Formula & Symmetry & Theory & Result \\
\hline
SrGaNpO6 & P-31c & r²SCAN & shortest Ga–O distance 1.99 Å; shortest Np–O distance 2.02 Å; shortest Sr–O distance 2.53 Å \\
RuNi2Nb & No. 123 & r²SCAN & shortest Nb–Ru distance 2.59 Å; shortest Ni–Ni bond length 2.59 Å \\
Zn3Cu4 & No. 148 & r²SCAN & shortest Cu–Cu bond length 2.51 Å; shortest Cu–Zn distance 2.51 Å \\
PdNi3Hf4 & No. 25 & r²SCAN & shortest Ni–Ni bond length 2.64 Å; shortest Hf–Ni distance 2.66 Å; shortest Hf–Pd distance 2.70 Å \\